Calculations on Mo₃S₈W (Pmm2, #25) with PET-OMAD-S+D3(BJ) (machine-learned potential) yield an E_f of -1.08 eV/atom. Calculations on Al₂GaInO₆ (R3, #146) with GGA-PBE yield an E_f of -2.31 eV/atom. Calculations on PbS₅Sn₄ (I4/mmm, #139) with optB88-vdW yield an E_f of -0.61 eV/atom. With GGA-PBE, we obtain for N₃RuZr₂ (P3̄m1, #164) an E_f of -1.03 eV/atom.